Formula	Symmetry	System	Theory	E(ε) − E(0) [meV per atom]	avg. in-plane stress (+ = tension) [GPa]
K5 Rb1 S6	Amm2, #38	biaxially strained by -3% in the (100) plane	r2SCAN+D4	6.622	-1.133